DFT results

## orthorhombic Al3PAs2 [#36]
GFN1-xTB (tight binding) results
elastic Debye temperature: 366.7 K

## In2Ga2AlSb5 [Imm2]
SevenNet-l3i5 (machine-learned potential) results
elastic Debye temperature: 181.8 K

## monoclinic Mg4CuGaO6 [#10]
DFT (PBEsol) results
elastic Debye temperature: 657.5 K

## tetragonal Pb3ZrTi2O9 [#99]
DFT (PBE) results
elastic Debye temperature: 282.7 K

## tetragonal RbKBrI [#123]
DFT (PBE) results
elastic Debye temperature: 129.6 K

## GaAlB2N4 [R3m]
DFT (PBEsol) results
elastic Debye temperature: 916.1 K

## In3AlSb2P2 [Amm2]
PET-OMat-S+D3(BJ) (machine-learned potential) results
elastic Debye temperature: 247.9 K

## B11 ZrAg [P4/nmm]
DFT (PBEsol) results
elastic Debye temperature: 311.0 K

## rhombohedral SnCdF4 [#166]
DFT (PBEsol) results
elastic Debye temperature: 267.8 K

## orthorhombic ordered AlP0.25As0.75 [#25]
PET-OMat-S (machine-learned potential) results
elastic Debye temperature: 410.9 K

## monoclinic CSi7 [#6]
PET-OMat-S (machine-learned potential) results
elastic Debye temperature: 646.3 K

## rhombohedral CuAl [#166]
DFT (PBEsol) results
elastic Debye temperature: 400.2 K

## monoclinic In2GaAlSb4 [#8]
DFT (PBEsol) results
remark: doubtful
elastic Debye temperature: 214.8 K

## tetragonal TlAlTe2 [#140]
DFT (PBEsol) results
elastic Debye temperature: 168.6 K

## rhombohedral AuGaSe2 [#160]
DFT (PBE) results
elastic Debye temperature: 135.2 K

## rhombohedral CuNbO3 [#167]
DFT (PBEsol) results
elastic Debye temperature: 401.5 K

## rhombohedral PbZnTe2 [#166]
DFT (PBEsol) results
elastic Debye temperature: 172.1 K

## CuAu-ordered GaInP2 [P-4m2]
DFT (PBE) results
elastic Debye temperature: 345.8 K

## rhombohedral Be3ZnSSe3 [#160]
DFT (PBE) results
elastic Debye temperature: 419.4 K

## orthorhombic TiGeO4 [#65], lattice fixed to that of SnGeO4
DFT (PBE) results
elastic Debye temperature: 668.5 K

## orthorhombic ordered InP0.25As0.75 [#35]
PET-OMAD-S+D3(BJ) (machine-learned potential) results
elastic Debye temperature: 243.6 K

## tetragonal CuAl3 [#123]
EAM (force field) results
elastic Debye temperature: 522.6 K

## trigonal ZnSnSSe [#156]
DFT (LDA) results
elastic Debye temperature: 229.4 K

## orthorhombic ordered GaP0.25As0.75 [#38]
GFN1-xTB (tight binding) results
elastic Debye temperature: 293.6 K